P (Immm), at 4 GPa by r2SCAN+D3(BJ) -> density of states within about 0.4 eV of the Fermi energy 0.233 states/eV per atom
FeRhO₄ (Imm2) by DFT (PBEsol) -> density of states within about 0.4 eV of the Fermi energy 0.559 states/eV per atom, highest spin moment of any atom 1.287 Bohr magnetons
Co6Al5Ga3 (Pm) by DFT (r2SCAN) -> density of states within about 0.4 eV of the Fermi energy 0.662 states/eV per atom
TaMo₃S₈ (Imm2) by HSE06+D3(BJ) -> density of states within about 0.4 eV of the Fermi energy 0.181 states/eV per atom
Pd₂CuSn (Pmmm) by MS0 -> density of states within about 0.4 eV of the Fermi energy 0.455 states/eV per atom
rock-salt ZrN (Fm-3m) by hybrid DFT (HSE06) -> density of states within about 0.4 eV of the Fermi energy 0.262 states/eV per atom
SrNdPd2As2 (Imm2) by DFT (PBEsol) -> density of states within about 0.4 eV of the Fermi energy 1.239 states/eV per atom, degree of spin polarisation around EF 64.22 %, highest spin moment of any atom 3.197 Bohr magnetons
IrPtCo6Si4 (Pm), -1% biaxial strain in the (001) plane by DFT (r2SCAN) -> density of states within about 0.4 eV of the Fermi energy 0.544 states/eV per atom, degree of spin polarisation around EF -31.13 %, highest spin moment of any atom 1.222 Bohr magnetons
Cr₄SiN₃ (P6₃/mmc) by DFT (r2SCAN) (remark: not the ground state) -> density of states within about 0.4 eV of the Fermi energy 0.383 states/eV per atom, degree of spin polarisation around EF 43.92 %, highest spin moment of any atom 2.819 Bohr magnetons
Cu₂HgSnSe₄ (Amm2) by SCAN+rVV10 -> density of states within about 0.4 eV of the Fermi energy 0.302 states/eV per atom
Pb₃FeNb₂O₉ (P3̄m1) by r2SCAN+rVV10 -> density of states within about 0.4 eV of the Fermi energy 0.169 states/eV per atom, degree of spin polarisation around EF -84.76 %, highest spin moment of any atom 3.767 Bohr magnetons
Sc₂Fe₉Ga (P4/mmm) by DFT (PBEsol) -> density of states within about 0.4 eV of the Fermi energy 0.991 states/eV per atom, degree of spin polarisation around EF -46.97 %, highest spin moment of any atom 2.357 Bohr magnetons
BiS (P3̄m1) by MS2 (remark: doubtful) -> density of states within about 0.4 eV of the Fermi energy 0.141 states/eV per atom
ZrNbV4 (Cm) by hybrid DFT (HSE06) -> density of states within about 0.4 eV of the Fermi energy 0.995 states/eV per atom
Mg4La4BiSb3O2 (Amm2) by hybrid DFT (HSE06) -> density of states within about 0.4 eV of the Fermi energy 0.370 states/eV per atom
V3WSi2C6 (P3m1) by BEEF-vdW -> density of states within about 0.4 eV of the Fermi energy 0.556 states/eV per atom
NbAl₂Co (I4/mmm), FM spin arrangement by WC -> density of states within about 0.4 eV of the Fermi energy 1.084 states/eV per atom, degree of spin polarisation around EF -9.64 %, highest spin moment of any atom 0.530 Bohr magnetons
Ti₅CrMn₆ (Immm), +3% strain applied along the [010] axis by BEEF-vdW -> density of states within about 0.4 eV of the Fermi energy 1.015 states/eV per atom
Hf₂SeS (P3̄m1) by r2SCAN+rVV10 -> density of states within about 0.4 eV of the Fermi energy 0.316 states/eV per atom
LuIn₂ (P6/mmm) by DFT (PBEsol) (remark: doubtful) -> density of states within about 0.4 eV of the Fermi energy 0.392 states/eV per atom
Sc₆SnGeS₄ (C2/m) by AM05 -> density of states within about 0.4 eV of the Fermi energy 0.551 states/eV per atom
ZrCrN₂ (P6̄) by DFT (r2SCAN) -> density of states within about 0.4 eV of the Fermi energy 0.452 states/eV per atom
V₂Se₃ (P3̄1c) by vdW-DF -> density of states within about 0.4 eV of the Fermi energy 0.787 states/eV per atom, degree of spin polarisation around EF 94.31 %, highest spin moment of any atom 2.054 Bohr magnetons
Ti4Ir2Si3Ge (Immm) by DFT (PBEsol) -> density of states within about 0.4 eV of the Fermi energy 0.562 states/eV per atom, energy difference ΔE with respect to the Amm2 ordered configuration -1.007 meV atom⁻¹
Ca₂Cu₂AsSb (P6̄m2) by DFT (PBEsol) -> density of states within about 0.4 eV of the Fermi energy 0.224 states/eV per atom
Nb6C5S (P-31m) by DFT (r2SCAN) -> density of states within about 0.4 eV of the Fermi energy 0.452 states/eV per atom
V₂TiReS₈ (Pm) by rVV10 -> density of states within about 0.4 eV of the Fermi energy 0.551 states/eV per atom, total energy minus that of the Pmm2 configuration in which 57% of pairs are unlike 5.313 meV atom⁻¹
Zr₂Ti₂Si₃GeTe₄ (C2) by DFT (PBEsol) -> density of states within about 0.4 eV of the Fermi energy 0.267 states/eV per atom, energy difference ΔE with respect to the Fmm2 ordered configuration -2.338 meV atom⁻¹
Pd₅Co₂SiGe₃ (P3m1) by v2-sregTM -> density of states within about 0.4 eV of the Fermi energy 0.563 states/eV per atom
TaNbB₄ (Pmmm) by DFT (r2SCAN) (remark: doubtful) -> density of states within about 0.4 eV of the Fermi energy 0.305 states/eV per atom
Ir₃Cd₇ (Im3̄m), biaxial ε∥ = -1%, (111) plane by DFT (r2SCAN) -> density of states within about 0.4 eV of the Fermi energy 0.469 states/eV per atom, ΔE vs. the undeformed cell 1.323 meV atom⁻¹, average of the two in-plane principal stresses (tension taken as positive) -0.855 GPa
Sc₃Te₄ (I4̄3d) by DFT (PBEsol) -> density of states within about 0.4 eV of the Fermi energy 0.837 states/eV per atom